A (010) slab of monoclinic calcium bismuth oxide CaBiO3 (space group P21/c, no. 14) (terminated by O over O and CaO) was studied in r2SCAN, where its surface formation energy equals 0.76 J m-2.
A disordered solid solution of Co2Fe0.5Ti0.5Ga (space group Fm-3m, no. 225) was studied in r2SCAN, where its V/N equals 11.8 Å³/atom.